DFT results

With transition-state theory on rev-vdW-DF2//r2SCAN+rVV10, we obtain for MoO2Cl2 adsorbed on a full inhibitor layer of butylamine (bound by BuNH2 → C4H10N* + ½ H2; 5.6 per nm²), less one molecule per cell, on clean TiN(100) (1.78 nm² slab cell, gas phase at 10 Pa) (remark: not checked against measurements; with estimated vibrations) a lg θeq for molecular adsorption at 400 °C, with no reactions considered of 0.0.